Compound & Space group & Functional & Bulk modulus [GPa] \\
\hline
BaAuZn2Ge & I4mm & MACE-MPA-0 (machine-learned potential) & 58 \\